Calculations on Sc₃CoIn₂ intermetallic (P4/mmm) with GGA-PBEsol yield a magnetic moment of 0.02 μB per atom.